DFT results

a (11-20)-oriented alpha-NiS surface (5.1 Å slab) was studied in PET-OMAD-S (machine-learned potential), where its surface formation energy equals 0.52 J m⁻².
a (100)-oriented VWN2 surface (space group Imm2) (8.5 Å slab) was studied in r2SCAN (remark: doubtful: it includes the strain energy of another functional's geometry), where its surface formation energy equals 2.82 J m⁻².
Within revPBE, the (001) surface of rock-salt YSb (space group Fm-3m) (18.6 Å film) (remark: doubtful: it includes the strain energy of another functional's geometry) is found to have a surface formation energy of 0.46 J m⁻².
a (10-10)-oriented AlN surface (5.4 Å slab) was studied in PBE+D3(BJ) (remark: doubtful: it includes the strain energy of another functional's geometry), where its surface formation energy equals 2.36 J m⁻².
Within MACE-MPA-0 (machine-learned potential), a (010)-oriented Ta2NbCN2 surface (space group Amm2) (13.7 Å slab) is found to have a surface formation energy of 2.52 J m⁻².
Within optB88-vdW, the (101) surface of YTi2Ga4 (space group I4/mmm) (8.3 Å film) (remark: doubtful: it includes the strain energy of another functional's geometry) is found to have a surface formation energy of 1.44 J m⁻².
The (001) surface of NiCu (space group P4/nmm) (21.1 Å film) was studied in PBEsol, where its surface formation energy equals 1.82 J m⁻².
Within r2SCAN, a (11-20)-oriented norsethite BaMgC2O6 surface (space group R-3m) (5.1 Å slab) (remark: doubtful: it includes the strain energy of another functional's geometry) is found to have a surface formation energy of 0.87 J m⁻².
a (110)-oriented half-Heusler TiNiSn surface (space group F-43m) (8.3 Å slab) was studied in PBEsol, where its surface formation energy equals 2.08 J m⁻².
Within PBE+D3, a (100)-oriented ordered MgSn0.5Si0.5N2 surface (space group I-4) (9.4 Å slab) (remark: doubtful: it includes the strain energy of another functional's geometry) is found to have a surface formation energy of 3.07 J m⁻².
a (010)-oriented Ga3P2As surface (space group Imm2) (5.8 Å slab) was studied in MACE-MPA-0+D3(BJ) (machine-learned potential), where its surface formation energy equals 1.04 J m⁻².
a (100)-oriented TiNiSi2 surface (space group Pmn2_1) (7.6 Å slab) was studied in LDA, where its surface formation energy equals 1.78 J m⁻².